First-principles data

r2SCAN run on monoclinic RbNaAg₂Se₂Te₄ (C2, No. 5) finished: volume per atom = 32.1 Å3/atom
r2SCAN run on tetragonal V₃Al (P4/mmm, No. 123), -0.8% biaxial strain in the (100) plane finished: N(E) within ~0.2 eV of E_F = 0.708 states/eV per atom, mean Fermi speed = 2.879 10⁵ m/s, E(ε) − E(0) = 1.562 meV per atom, average in-plane normal stress (+ tensile, − compressive) = -2.238 GPa